Q: What does PBE0-D3(BJ) give for gaseous GaH?
A: The Ga-H bond distance, center to ligand is 1.674 Å, the IAO atomic charge at the Ga center is 0.20 e and the Bader partial charge on the Ga centre is 0.51 e.